compound  symmetry  system  theory  remark  result
Ge  Fd-3m  Sn on Ge's site at the intrinsic stacking fault on (111), charge 0  r2SCAN (VASP)  -  Bader charge of Sn (on the site nearest the fault plane) 0.3 e; shortest Sn-Ge distance (on the site nearest the fault plane) 2.596 Å; displacement of Sn off its site (on the site nearest the fault plane) 0.01 Å; Bader charge of Sn (far from the fault) 0.3 e; shortest Sn-Ge distance (far from the fault) 2.591 Å; displacement of Sn off its site (far from the fault) 0.00 Å
CoSi2  Fm-3m  tin diffusion by exchange with a vacancy, substitutional on the Si site, paired with V_Si  r2SCAN meta-GGA  a structure wasn't relaxed in its final electronic state  Bader charge of Sn (in the lowest state) 0.48 e; magnetic moment of Sn (in the lowest state) 0.0 μB; relaxation volume (in the lowest state) 2.2 Å³; shortest Sn-Co distance (in the lowest state) 2.44 Å; shortest Sn-Si distance (in the lowest state) 2.65 Å
wurtzite ZnO  P63mc  nearest-neighbor Cu_{Zn}–Sn_{Zn} pair, charge +1, atom: Sn with 4 O at 1.95 to 2.04 Å, part of the defect  r2SCAN meta-GGA  -  Bader charge of Sn (ground state) 2.31 e
fluorinated rutile-type SnO2(110) with 4.7 F/nm² in on-top sites and 4.7 F/nm² in bridge sites  -  surface Sn atom (bonded to F and 5 O; 1.9 Å below the surface's top heavy atom; one of 6 alike)  r2SCAN on r2SCAN+rVV10 geometries  -  Bader charge of Sn (ground state) 2.61 e; Bader charge of Sn (with the core hole, counting its charge) 2.95 e
an extra Sn atom in amorphous Ta50N32O18  -  relaxed from the largest voids, mean over sites  r2SCAN meta-GGA  a learned potential made the glass  Bader charge of Sn (at rest) 0.29 e; Bader volume of Sn (at rest) 22.2 Å³; magnetic moment of Sn (at rest) 0.0 μB; distance from Sn to its nearest atom (at rest) 2.34 Å
GaN  F-43m  Sn on N's site at the intrinsic stacking fault on (111), charge -1  r2SCAN meta-GGA  -  Bader charge of Sn (on the site nearest the fault plane) -0.60 e; distance from Sn to its nearest atom (on the site nearest the fault plane) 2.33 Å; Bader charge of Sn (far from the fault) -0.55 e; distance from Sn to its nearest atom (far from the fault) 2.325 Å
clean Ru(0001)  -  Sn atom (bonded to 4 N, and to 2 Ru of the surface) of intact adsorbed Sn(NMe2)4, adsorbate coverage of 0.99 per nm²  r2SCAN on r2SCAN+rVV10 geometries  partly dissociated, with a bond stretched by over 18%; at best metastable, as a reacted form is lower  Bader charge of Sn (ground state) 1.57 e; Bader charge of Sn (with the core hole, counting its charge) 1.65 e; adsorbate's gain of Bader electrons with the core hole (which overstates the charge transfer) 0.89
single Sn atom on freestanding pristine graphene  -  adatom at its binding site  r2SCAN+rVV10  -  Bader charge of Sn 0.09 e; Hirshfeld moment of Sn 1.65 μB; net spin moment 2 μB; shortest Sn-C distance 2.79 Å
Ta2N  P-31m  Sn migration by the vacancy mechanism, on Ta's site, paired with a vacancy of Ta  r2SCAN meta-GGA  -  Bader charge of Sn (at the transition state) 0.25 e; magnetic moment of Sn (at the transition state) 0.0 μB; relaxation volume (at the transition state) 3.6 Å³; shortest Sn-N distance (at the transition state) 2.31 Å; shortest Sn-Ta distance (at the transition state) 2.85 Å
alpha-quartz SiO2  -  nearest-neighbor B_{Si}–Sn_{Si} pair, charge -1, atom: Sn with 4 O at 1.89 to 1.95 Å, part of the defect  r2SCAN meta-GGA  -  Bader charge of Sn (ground state) 2.50 e